DFT results

* HfPt2Se5Te (P3m1), -0.75% biaxial strain in the (0001) plane: r2SCAN+rVV10 energy difference ΔE with respect to the unstrained lattice 1.266 meV atom⁻¹, direction-averaged in-plane stress σip (positive for tension) -1.188 GPa
* CaSbS2F (#129): SCAN+rVV10 (remark: doubtful: the cell isn't fully relaxed) average volume per atom 20.1 A^3/atom
* CaV2O5 (Pmmn): BEEF-vdW (remark: not the ground state) magnetic moment per atom 0.25 μB/atom
* Sr2MgH6 (#164): mBEEF average volume per atom 12.6 A^3/atom
* PtTi2Se2Te4 (#187): r2SCAN+rVV10 formation energy per atom -0.46 eV per atom
* HfZr3Sn2As2 (#156): optB86b-vdW formation energy per atom -0.78 eV per atom
* TiPt4S4Se6 (#156): HSE06+D3(BJ) (remark: doubtful: it includes the strain energy of another functional's geometry) formation energy per atom -0.63 eV per atom
* Hf2SnSSe5 (#156), biaxial ε∥ = -1%, (0001) plane: HSE06+D3 me* 0.41 m₀
* Mn3Co5Pd2 (P3m1): PET-OMat-S (machine-learned potential) (remark: without LO-TO splitting) highest optical phonon frequency at Γ 277 cm⁻¹
* Cs3CrO8 (I-42m): LDA+U magnetic moment per atom 0.08 μB/atom
* NaHgSe (#12): DFT (r2SCAN) average volume per atom 28.6 A^3/atom
* Ta3Cu5 (#123), biaxial ε∥ = +2.4%, (001) plane: optB88-vdW calculated energy band gap 0.00 eV
* Rb2Cu2TiS4 (#132), biaxial ε∥ = -0.5%, (001) plane: DFT (r2SCAN) me* 0.90 m₀
* Pb7SnSe8 (#225): DFT-LDA (remark: doubtful: it includes the strain energy of another functional's geometry) formation energy per atom -0.49 eV per atom
* MgCrCl6 (#148): DFT (PBEsol) magnetic moment per atom 0.25 μB/atom
* GdNbO4 (#88): DFT (PBEsol) cell parameter a 5.220 Å, c-axis lattice parameter 11.02 Å, density 6.947 g/cc, mean nearest-neighbour distance 1.954 Å